Computed values

- Sr3Mn4Ni2P6 (I4/mmm): DFT-r2SCAN ΔHf -0.95 eV atom⁻¹
- rhombohedral Li2Mg(CO3)2 (R3, rhombohedral): DFT-HSE06 computed minimum direct band gap 6.70 eV